Computed values

DFT-PBEsol run on (11-20)-oriented In2Al2BAs5 surface (R3m), film thickness 4.0 Å finished: electron affinity χ = 3.85 eV
hybrid DFT (HSE06) run on (0 1 0)-oriented KSr2RuO5 surface (Immm), film thickness 12.2 Å (remark: not the ground state; doubtful) finished: calculated band gap = 0.78 eV
hybrid DFT (HSE06) run on magnesium metavanadate (MgV2O6) (C2/c), (0 0 1) facet, film thickness 10.8 Å finished: surface energy = 0.76 J/m2
hybrid DFT (HSE06) run on AgGa2Al3 (C2/m) finished: calculated band gap = 0.00 eV
AM05 run on (10-10)-oriented Y3PBi2 surface (P-3m1), film thickness 14.6 Å finished: DOS within ~0.2 eV of E_F = 0.396 states/eV per atom
DFT (r2SCAN) run on TiMo2Al (F-43m), Ni substituting for Al, 1 in 16 finished: DOS within ~0.4 eV of E_F = 0.783 states/eV per atom
DFT (LDA) run on W3MoS5Te3 (P1), Sb replacing S (SbS) (site 4 of 5), 1 of 10 replaced (remark: doubtful: it includes the strain energy of another functional's geometry) finished: substitution energy = 2.69 eV
DFT (r2SCAN) run on Pt2NiSi4 (R-3m), neutral Si vacancy defect (VSi) (9-fold site), calculated in a cell of 28 atoms finished: mean radial displacement of the defect's first coordination shell (positive outward) = 0.030 Å, largest atomic shift in the host crystal = 0.113 Å